Computed values

With HSE06 on r2SCAN geometries, we obtain for an O atom (bonded to 2 In and 1 Ga; 2.79 Å from the defect) at interstitial H (charge -1; as H on metal; nearest metals In at 1.7 Å, Ga at 2.9 Å, In at 2.9 Å, Ga at 3.4 Å and Ga at 3.5 Å) in low-density a-InGaZnO₄ model with ρ = 5.53 g·cm⁻³ (remark: such values missed their lab check; a learned potential made the glass; usually not the lowest form at this charge; includes a lasting rearrangement of the glass) a NQCC C_Q for ¹⁷O of 4.28 MHz.